First-principles data

## K₂LiInAs₂ (110) surface (Cmce), t_film = 14.8 Å
optPBE-vdW results
electron affinity: 3.11 eV

## rhombohedral BaBiO₃ (10-10) surface, t_film = 7.1 Å
hybrid DFT (HSE06) results
remark: doubtful: this k-mesh is coarse for a metal
electron affinity: 3.71 eV

## ScInN₂ (11-20) surface (P3m1), t_film = 8.9 Å
HISS results
electron affinity: 2.85 eV

## VMoO₅ (010) surface (Cm), t_film = 3.7 Å
DFT (r2SCAN) results
electron affinity: 5.08 eV

## CuV2O6 (P-1), (110) surface, 9.6 Å film
HISS results
electron affinity: 5.86 eV

## CdGaNO (110) surface (Pca2₁), t_film = 8.9 Å
HISS results
electron affinity: 3.74 eV

## Ba₂TiSe₄ (100) surface (I4/mmm), t_film = 4.9 Å
DFT (PBEsol) results
electron affinity: 3.58 eV

## SrCoSeO6 (P312), (11-20) surface, 7.3 Å film
DFT (r2SCAN) results
electron affinity: 6.06 eV

## Ga₃Al₂P₄Sb (010) surface (Imm2), t_film = 7.9 Å
DFT (r2SCAN) results
electron affinity: 4.14 eV

## Ba₄PbAt₄, film with its surfaces parallel to the (001) planes, about 11 Å thick, orientation given in the ordered crystal's axes, with bromine in place of the outermost astatine
WC results
electron affinity: 2.41 eV

## Be₂CdSe₃ (010) surface (Fdd2), t_film = 11.6 Å
hybrid DFT (HSE06) results
electron affinity: 2.88 eV

## rhombohedral CrCl3 (R-3), sheet, 1 layer
DFT (LDA) results
electron affinity: 5.12 eV